h-boron nitride in #194, magnesium dopant on a boron site (MgB) / DD-RSH-CAM (remark: this method missed its lab check) / most positive stable charge state 1 e / lowest thermodynamically stable charge state -1 e
triclinic hafnium zirconate (HfZrO4) in #2, tungsten interstitial (W_i), ordered phase of the alloy / DD-RSH-CAM (remark: a lower state may be missing; a further charge may be stable; this method missed its lab check) / most positive stable charge state 6 e / lowest thermodynamically stable charge state 0.00 e